When C on Si's site near the interface of nitrided SiO2 on the polar faces of 4H-SiC (3.9 Å into the 4H-SiC from interface 2, the C face, (000-1), of 4H-SiC against nitrided SiO2, at a site bonded to 4 C) is calculated with TASK (remark: one site in one model; one charge is only metastable; the same calculation in HSE06 missed its lab check), the Fermi level above the 4H-SiC VBM at which charge states +1 and 0 have equal formation energy is -0.50 eV and the Fermi level above the 4H-SiC VBM at which charge states 0 and -1 have equal formation energy is 3.23 eV.